Computed values

## VTiN2 [P-3m1, #164], 3 + 3 superlattice
PET-OMat-S (machine-learned potential) results
bulk modulus: 275 GPa